DFT results

At the ωB97M-V//r2SCAN+rVV10 level, Ti(OiPr)4 adsorbed on Ge(100)-(2×1), with one Cl on each dimer atom (intact molecule, surface coverage 0.39 nm^-2) (remark: not checked against measurements) shows an adsorbate binding energy E_b (more negative = stronger binding) of -0.82 eV.